Computed values

## cubic In₂Fe₂O₇ (Fd3̄m, no. 227)
DFT-r2SCAN results
bulk modulus K: 228 GPa

## orthorhombic Nb₃Ta₂O₁₂ (Pbcn, no. 60)
DFT-r2SCAN results
bulk modulus K: 70 GPa

## Pt2GeSi (Pmc21)
DFT-r2SCAN results
bulk modulus K: 169 GPa

## orthorhombic Pd₆B (Pmn2₁, no. 31)
DFT-r2SCAN results
bulk modulus K: 172 GPa

## Zr2N2Te (P-3m1)
r²SCAN+rVV10 results
bulk modulus K: 144 GPa

## tetragonal Sn₂TlSb (I4̄2d, no. 122)
DFT-r2SCAN results
bulk modulus K: 35 GPa

## trigonal AuPt₂Bi₂Te₄ (P3̄m1, no. 164)
r²SCAN+D4 results
bulk modulus K: 60 GPa

## orthorhombic CoTiGe₂ (Pbam, no. 55)
DFT-r2SCAN results
bulk modulus K: 154 GPa

## orthorhombic PdZrSi (Pnma, no. 62)
DFT-r2SCAN results
bulk modulus K: 172 GPa

## BeAlGe2AsTe (P3m1)
r²SCAN+rVV10 results
bulk modulus K: 69 GPa

## triclinic ordered In₀.₅Ga₀.₁₂₅Al₀.₃₇₅P (P1, no. 1)
r²SCAN+rVV10 results
bulk modulus K: 81 GPa

## orthorhombic W₄V₅S (Cmcm, no. 63)
DFT-PBEsol results
bulk modulus K: 247 GPa